DFT results

Crystal & System & Functional & Remark & Result \\
\hline
a-InGaZnO$_4$ (low density, 5.53 g/cc) & O atom (bonded to 2 Ga and 1 Zn; 3.32 Å from the defect) at interstitial H (charge +1; as a hydroxyl; nearest metals Ga at 2.5 Å, In at 2.7 Å, In at 2.7 Å, In at 2.8 Å and Zn at 3.1 Å) & LAK on r2SCAN geometries & such values missed their lab check; a learned potential made the glass & NQCC C_Q for ¹⁷O -4.75 MHz \\
H$_2$S adsorbate on the (101) surface of α-cristobalite SiO$_2$ with a single silanol coverage of 4.9 per nm² & adsorbed without dissociation, 0.61/nm² & RPA+rSE@PBEsol//r2SCAN+rVV10 & the same calculation in CCSD(T)-corrected RPA+rSE missed its lab check & adsorption energy (negative if bound) -0.37 eV \\
a free-standing (101) film of 8 cation layers cut from polar orthorhombic (Pca21) HfO2 & polar axis c, with 2 × (OH⁻ added on the positive face and H⁺ added on the negative face) per 36 Å² cell & one-shot HSE06 on r2SCAN+rVV10 orbitals and geometries & not checked against measurements & E(parent bulk) − E(monoclinic P21/c bulk) 71.9 meV per cation \\
p(2×2)-reconstructed Si(100) slab (initially adsorbate-free, tilted dimers) with F added at a surface density of 1.7 nm⁻² & recoil ejection of F from the surface, outermost F atom with 1 F-Si bond to the surface, 6.785 eV recoil along the outward surface normal, 1.18 nm² cell, 0 K, single trajectory & r2SCAN molecular dynamics & - & site-projected magnetic moment of the F (atomic spheres) at 6.78 fs 0.00 Bohr magnetons; site-projected magnetic moment of the F (atomic spheres) at 14.93 fs 0.00 Bohr magnetons; site-projected magnetic moment of the F (atomic spheres) at 23.28 fs 0.00 Bohr magnetons; site-projected magnetic moment of the F (atomic spheres) at 35.69 fs 0.44 Bohr magnetons; site-projected magnetic moment of the F (atomic spheres) at 50.7 fs 0.50 Bohr magnetons; site-projected magnetic moment of the F (atomic spheres) at 67.66 fs 0.53 Bohr magnetons \\